Simulation summary

crystal & system & theory & remark & mean Br-Al ICOHP (added Br bonded to 1 Al) [eV] & mean Br-Al bond order ICOBI (added Br bonded to 1 Al) \\
\hline
(0001)-oriented α-Al$_{2}$O$_{3}$ with 0.7 HBr/nm² adsorbed on a previously adsorbate-free surface & in-plane supercell area: 1.37 nm2 & r2SCAN+rVV10 & from a provisional projection & -7.01 & 0.91 \\